{"formula": "CoAuSe2", "sg": "R-3m", "xc": "r2SCAN", "minimum Co–Se interatomic distance [angstrom]": 2.37, "minimum Au–Se interatomic distance [angstrom]": 2.43}
{"formula": "TbRhIn5", "sg": "P4/mmm", "xc": "r2SCAN", "shear modulus μ [GPa]": 40.0, "Young modulus [GPa]": 103, "Poisson's ratio (μ)": 0.29, "volumetric mass density [g/cm³]": 8.71, "bulk modulus −V(∂P/∂V) [GPa]": 80.0, "elastic anisotropy (universal index)": 0.08}
{"formula": "La3Pd3Al", "sg": "Cmcm", "xc": "r2SCAN", "density of states at the Fermi energy [per eV per atom]": 0.81}
{"formula": "K4La3PuO8", "sg": "R-3m", "xc": "r2SCAN", "density-of-states mass of conduction electrons [m₀]": 6.9, "300 K effective density of conduction-band states N_C [cm⁻³]": 4.6e+20, "separation between the lowest conduction band and the next one of the same spin [eV]": 0.16, "energy offset to the CBM of the other spin channel [eV]": 0.29, "density of states effective mass of holes [m₀]": 9.6, "hole effective density of states (Nv) at 300 K [cm⁻³]": 7.5e+20}
{"formula": "strontium chlorite (Sr(ClO2)2)", "sg": "Ccce", "xc": "r²SCAN+rVV10", "in-plane electron mass [m₀]": 0.64, "density-of-states mass of conduction electrons [m₀]": 0.73, "300 K effective density of conduction-band states N_C [cm⁻³]": 1.6e+19, "energy offset of the second conduction band from the first [eV]": 0.99, "m_h* [m₀]": 3.0, "in-plane m_h* [m₀]": 3.2}
{"formula": "V2Mn3", "sg": "I4/mmm", "xc": "r2SCAN", "minimum V–Mn interatomic distance [angstrom]": 2.57}
{"formula": "RbNaZrS3", "sg": "C2/c", "xc": "r²SCAN+rVV10", "[10−1]-direction electron mass [m₀]": 0.88, "electron effective mass m_e* at 3° to [101] [m₀]": 2.9, "electron effective mass along b [m₀]": 4.3}
{"formula": "La6P2Se3S", "sg": "C2/m", "xc": "r²SCAN+rVV10", "principal component of the electric field gradient at the phosphorus site [×10²¹ V/m²]": 0.33, "(V_xx − V_yy)/V_zz at the P site": 0.55, "principal component of the electric field gradient at the sulfur site [×10²¹ V/m²]": -0.45, "(V_xx − V_yy)/V_zz at the S site": 0.38, "magnitude of the S quadrupole coupling constant [MHz]": 0.754, "maximum sulfur nuclear quadrupole resonance (NQR) frequency [MHz]": 0.386}
{"formula": "AgCuSe", "sg": "Cmcm", "xc": "r2SCAN", "shear modulus μ [GPa]": 14.9, "Young modulus [GPa]": 40.3, "Poisson's ratio (μ)": 0.35, "volumetric mass density [g/cm³]": 6.92, "bulk modulus −V(∂P/∂V) [GPa]": 38.1, "elastic anisotropy (universal index)": 1.9, "observed": "AgCuSe (eucairite): density = 7.887 g/cm³ (X-ray density)"}
{"formula": "Y5Co2O12", "sg": "P1", "xc": "r²SCAN+U", "splitting between the top valence band and the next same-spin band [eV]": 0.11}
{"formula": "NiIr2", "sg": "Pnma", "xc": "r2SCAN", "ΔH_f [eV/atom]": 0.1}
{"formula": "V5Mn3", "sg": "P4/mmm", "xc": "r2SCAN", "relative change in magnetic moment per unit volumetric strain, (dM/M)/(dV/V)": 6.23, "bulk modulus −V(∂P/∂V) [GPa]": 71.5}
{"formula": "MgTi5N6", "sg": "C2/m", "xc": "r2SCAN", "PDOS(E_F) of titanium 3d orbitals per eV per atom of Ti": 0.67, "PDOS(E_F) of nitrogen 2p orbitals per eV per atom of N": 0.099}
{"formula": "Li14Cu2S9", "sg": "P-3", "xc": "r2SCAN", "volume magnetization μ_0M [T]": 0.057, "spin polarization ratio at the Fermi level [%]": -94}
{"formula": "Li4PtRhO6", "sg": "C2", "xc": "r2SCAN", "average partial charge on lithium by Bader partitioning [e]": 0.91, "average partial charge on platinum by Bader partitioning [e]": 1.56, "average partial charge on rhodium by Bader partitioning [e]": 1.55, "average partial charge on oxygen by Bader partitioning [e]": -1.12}
{"formula": "Y3RhIr2In3", "sg": "P-62m", "xc": "r2SCAN", "D(E_F) with spin-orbit interaction [per eV per atom]": 0.60}